Simulation summary

Crystal; Space group; Case; Functional; Remark; Result
the reaction TiCl* → Ti* + Cl* on Si-terminated C54-TiSi2(111); -; -; optB88-vdW//rev-vdW-DF2; this method puts whole depositions too far uphill; reaction energy (each species adsorbed separately) 1.18 eV
gaseous MoSF2; -; name: difluorosulfidomolybdenum; ωB97X-D3(BJ); -; zero-point energy 0.148 eV
aqueous conversion of [Hf(NH3)(OH)2(H2O)5]²⁺ (dodecahedral, singlet) to [Hf(NH3)(OH)2(H2O)3]²⁺ (octahedral, singlet); -; balancing H2O in the liquid state; r2SCAN-D4/SMD//B3LYP-D4 with no outer waters; not checked against measurements; standard Gibbs energy change at 25 °C -4.8 kJ/mol
alpha-AlF3; R-3c; interstitial Zn; r2SCAN with HSE06 band edges; "a lower state may be missing; an unsure finite-size correction; the host's gap may be too narrow"; "transition level above valence band (+2/+1) 6.38 eV; transition level below conduction band (+2/+1) 4.13 eV"
Ga-Zn-O in the amorphous phase (Ga:Zn at. ratio 1:1); -; "Zn atom (with a share of the trapped electrons; neighbours O at 1.93, 1.97 and 2.10 Å; nearest metal Zn at 2.44 Å; 2.42 Å from the defect) at interstitial H (charge -1; as a hydroxyl; nearest metals Ga at 2.4 Å, Zn at 2.4 Å, Zn at 2.7 Å, Zn at 3.1 Å and Zn at 3.2 Å)"; HSE06 on r2SCAN geometries; "such values missed their lab check; a learned potential made the glass; metals trap two of the electrons, and in HSE06 such forms are almost never as stable as charge +1; includes a lasting rearrangement of the glass"; "quadrupole coupling C_Q of ⁶⁷Zn 14.6 MHz; field-gradient asymmetry η 0.33"
beta-Si3N4; P63/m, No. 176; pair made of a vacant N site and P incorporated on the Si sublattice, charge +1, spin 1/2, on the N site with 3 Si at a mean 1.74 Å, about C1 symmetry, nucleus: Si with 4 N at 1.73 Å, 5.89 Å from the atom with the most spin; DFT-HSE06; this charge is never the stable one; "net spin on the atom (in its Voronoi cell) 0.008 electrons; net s spin on the atom (in its PAW sphere) 0.002 electrons; net p spin on the atom (in its PAW sphere) 0.004 electrons; net d spin on the atom (in its PAW sphere) 0.001 electrons"
gas-phase dissociation AlMe3(SMe2) → AlMe3 + Me2S; -; -; r2SCAN-D4//ωB97X-D3(BJ); not checked against measurements; bond dissociation energy at 0 K 0.76 eV
isolated Ru adatom at the B step of Ru(0001) (triangular microfacet) whose edge row has Bi in every third site; -; -; RPBE; "the same calculation in r2SCAN+rVV10 missed its lab check on metal adatoms; the adatom is metastable, as it's lower once it enters or rearranges the surface; functionals disagree on its spin; the added element's arrangement is assumed"; adsorption energy at the step's foot, from the free atom (negative if bound) -5.157 eV
gaseous GaCl3(PH3); -; name: trichloro(phosphine)gallium; ωB97M-V//ωB97X-D3(BJ); -; "Cl 3p share of the orbital emptied by vertical ionization 66 %; P 3p share of the orbital emptied by vertical ionization 24 %; P 3s share of the orbital emptied by vertical ionization 6 %; root-mean-square radius of the orbital emptied by vertical ionization 2.4 Å"
gaseous Zr(OtBu)⁻; -; anion of: (tert-butoxo)zirconium; ωB97M-V//ωB97X-D3(BJ); -; ground-state spin multiplicity 3
amorphous TiO2 with 4.1 OH/nm², functionalized by O-H* + MoOF4 → O-MoOF3* + HF; -; reaction MoOF3* + H2 → MoHF3(OH)*, slab cell with a surface area of 1.46 nm²; r2SCAN+rVV10; "one patch of a glass that a learned potential made; the reference surface relaxed to a lower form"; "H-O distance at the transition state (a bond that the reaction forms) 1.16 Å; Mo-H distance at the transition state (a bond that the reaction forms) 2.28 Å; H-H distance at the transition state (a bond that the reaction breaks) 1.15 Å; lower bound on the transition state's imaginary frequency 1175 cm-1"
gas-phase reaction N(CH3)3 → CH3N(CH2)CH3 + H; -; -; a collision-limit estimate on ωB97M-V//PBE0-D3(BJ) with Lindemann falloff; not checked against measurements; log10 of an upper bound on the rate constant in s⁻¹ (300 °C, in 100 Pa of N2) -17.2
the reaction Ti(CH3)Cl3* + AlH2* → Ti(CH3)Cl2* + AlH2Cl* on Al-terminated γ-TiAl(110); -; -; RPBE//rev-vdW-DF2; "this method puts whole depositions too far uphill; a bond is so stretched that an adsorbate may be little more than its pieces; may include the slab's own magnetism"; reaction energy (each species adsorbed separately) -0.11 eV
gas-phase reaction Hf(CH3O)(MeCp)2(CH3) + cyclo[OSiH2OSiH2] → Hf(OSiH2OSiH2CH3)(CH3O)(MeCp)2; -; "second reactant: a molecular model of a siloxane ring of two Si; surface modeled: silica"; r2SCAN-D4//ωB97X-D3(BJ); not checked against measurements; activation enthalpy at 298 K (from separated reactants, singlet path) 26.1 kJ/mol
Pd on Pt's site beside a vacancy of Se in free-standing monolayer 1T-PtSe2; -; -; DFT-HSE06; "a hybrid suits the metal reservoir poorly; not checked against measurements"; formation energy when neutral (from fcc Pd, fcc Pt and solid Se) 2.39 eV
gas-phase dissociative ionization e⁻ + InH2(NHMe) → InH2⁺ + NHMe + 2 e⁻; -; -; B2GP-PLYP-D3(BJ)//ωB97X-D3(BJ); not checked against measurements; thermochemical threshold energy at 0 K 9.64 eV
InGaZnO4 with an amorphous structure; -; "Ga atom (bonded to 4 O; 3.36 Å from the defect) at an O vacancy holding two H (charge 0; as two H on metals; the missing O was bonded to 3 In and 1 Ga; nearest metals Ga at 1.7 Å, In at 2.1 Å, In at 2.3 Å, In at 2.6 Å and Zn at 3.4 Å)"; LAK on r2SCAN geometries; "such values missed their lab check; a learned potential made the glass"; quadrupole coupling C_Q of ⁷¹Ga 16.5 MHz
cubic CoAl; Pm-3m, No. 221; one B atom captured by the Al monovacancy; r2SCAN+rVV10 on rescaled r2SCAN geometries; "not checked against measurements; run without spin, though r2SCAN would give the crystal moments"; "log10 of the vacancies per host atom needed to trap half of the B (100 °C) -63.9; log10 of the vacancies per host atom needed to trap half of the B (400 °C) -36.0; log10 of the vacancies per host atom needed to trap half of the B (800 °C) -23.2"
alpha-As2Te3; C2/m, No. 12; H interstitial defect; r2SCAN+rVV10; -; "Bader charge of the H atom (defect charge +1) -0.17 e; Bader charge of the H atom (defect charge -1) -0.27 e"
C; Fd-3m; Mo on C's site, neutral, 2 unpaired electrons; PBEsol (partly with r2SCAN force constants) + T-matrix and Boltzmann transport; "the same calculation in r2SCAN missed its lab check; leaves out scattering by the defect's spin or reorientation; from a small supercell, whose images affect the defect strongly"; "threshold defect concentration (lowering the lattice thermal conductivity at 300 K by 10%) 1.3e+18 cm⁻³; threshold defect concentration (lowering the lattice thermal conductivity at 300 K by 50%) 1.8e+19 cm⁻³"
an extra Al atom in amorphous Na2Si2O5; -; charge +1, mean over cells' lowest sites; DFT-r2SCAN; "this method missed its lab check; a learned potential made the glass; charge or spin leaves the guest in some cells"; distance from Al to its nearest atom 1.79 Å
reaction SiF* → F* + Si* on Si-terminated hexagonal MoSi2(10-11); -; -; RPBE//rev-vdW-DF2; -; activation barrier from the adsorbed reactant 1.10 eV
hydroxylated α-Al2O3(0001), with 15.3 bridging OH per nm²; -; "band of the O-H stretch of OH bonded to two Al (the higher in wavenumber of 2 such; 2 modes per cell) at the reacting site before the step O-H* + O-HfCl3* → (O)2HfCl2* + HCl (earlier: HfCl4 binds at O-H and loses Cl as HCl), 1.4 nm² cell"; DFT-PBEsol; such values missed their lab check in r2SCAN+rVV10; harmonic wavenumber (intensity-weighted mean) 3756 cm-1
bare TiN(100); -; "(1-ethyl-1,4-cyclohexadiene)(ethylbenzene)ruthenium adsorbed on a full inhibitor layer of butanethiol (bound by BuSH → C4H9S* + ½ H2; 5.6 per nm²), 1.78 nm² cell"; r2SCAN+rVV10; the reference layer relaxed to a lower form; "shortest distance from the molecule's H to an inhibitor's H 2.25 Å; height of the precursor's Ru above the undisturbed layer's top heavy atom 4.5 Å; net Bader charge of the adsorbed molecule 0.01 e"
S_Cu substitution at the (101)[010] STGB in θ-CuAl2; -; segregant areal density 4.34 nm^-2; DFT-r2SCAN; "a lower structure of the clean boundary exists; the solute changed the boundary's structure"; "shortest S-Al distance 2.28 Å; Bader charge of the S solute -1.74 e; expansion normal to the boundary, relative to the clean one 0.74 Å"
gaseous Ni(CO)3(NH3); -; name: amminetricarbonylnickel; ωB97M-V//ωB97X-D3(BJ); -; "C 2p share of the extra electron's orbital in the fragmented anion 63 %; O 2p share of the extra electron's orbital in the fragmented anion 23 %; share of the extra electron's orbital in the fragmented anion that lies outside the free atoms' occupied shells 11 %; root-mean-square radius of the extra electron's orbital in the fragmented anion 2.3 Å"
In-Zn-O in the amorphous phase (In:Zn at. ratio 1:1); -; "O atom (bonded to 2 In and 2 Zn; 3.19 Å from the defect) at an O vacancy (charge 0; the missing O was bonded to 2 In and 3 Zn; nearest metals Zn at 1.7 Å, In at 2.0 Å, Zn at 2.2 Å, Zn at 2.6 Å and In at 2.6 Å)"; LAK on r2SCAN geometries; "such values missed their lab check; a learned potential made the glass"; quadrupole coupling C_Q of ¹⁷O -2.15 MHz
SiBCN glass (H atomic fraction 8%, model stoichiometry Si28B24N54C8H10); -; reaction Si-N + H2 → Si-H + H-N of one molecule with one Si-N bond, at one 1.9 Å bond picked for a low product, with the attacked Si bonded to 3 N and 1 C, and the leaving N to 1 B and 2 Si at angles of 103° and 154° to the bond; r2SCAN+rVV10; "the glass is a bond-switching model; this glass's gap and easiest reactions may be those of defects"; "computed gap of the cell at Γ (before the molecule comes) 2.67 eV; computed gap of the cell at Γ (with the molecule beside it, before it reacts) 2.81 eV; computed gap of the cell at Γ (at the transition state) 2.35 eV; computed gap of the cell at Γ (in the product) 2.76 eV"
amorphous In-Ga oxide (In:Ga = 1:1); -; "Ga atom (bonded to 4 O; to 5 O without the defect; 3.56 Å from the defect) at an O vacancy holding one H (charge +1; as H on metal; the missing O was bonded to 2 In and 1 Ga; nearest metals Ga at 1.7 Å, In at 2.1 Å, In at 2.8 Å, Ga at 3.1 Å and Ga at 3.2 Å)"; DFT-r2SCAN; "not checked against measurements; a learned potential made the glass; without the cell's charged background, about 0.2 eV higher per unit of positive charge; with the core hole its sign may differ"; "initial-state Ga 1s binding-energy shift (relative to its element's mean in the defect-free film) 0.54 eV; initial-state Ga 1s binding-energy shift (relative to the same atom without the defect) 0.09 eV"
the gas-phase dissociative ionization e⁻ + NbH4 → NbH3⁺ + H + 2 e⁻; -; -; PBE0-D3(BJ)//ωB97X-D3(BJ); not checked against measurements; thermochemical threshold energy at 0 K 10.69 eV
2H-MoS2; P63/mmc; interstitial Si; G₀W₀@r2SCAN + r2SCAN+rVV10 relaxation energies; "a lower state may be missing; not converged with the cell's size; not checked against measurements"; transition level above valence band (+2/+1) 0.67 eV
α-cristobalite SiO2(101) with 4.9 single silanols per nm²; -; "C atom (in a molecule with no bond to the surface; bonded to H, O and C) of intact adsorbed MeCHO, coverage 0.61 per nm²"; PBEsol ΔSCF on r2SCAN+rVV10 geometries; "its lab check passed, but had no case like this; at best metastable, as a reacted form is lower; less sure, as electrons probably drifted into a level that the hole pulls down"; core-level C 1s binding energy (from the vacuum level of the adsorbate-free surface, calibrated to one measured line) 294.15 eV